First-principles data

Q: What does PBE give for Ba2Bi4MnRu [I-4m2] (+1% biaxial strain in the (001) plane) (remark: doubtful)?
A: The cell parameter a is 4.650 Å, the unit-cell parameter c is 23.28 Å, the volumetric mass density is 8.355 g/cm³, the mean nearest-neighbour distance is 3.077 Å, the minimum first-shell coordination distance d_min of Bi is 2.695 Å and the maximum first-shell Bi–neighbour separation r_max is 3.288 Å.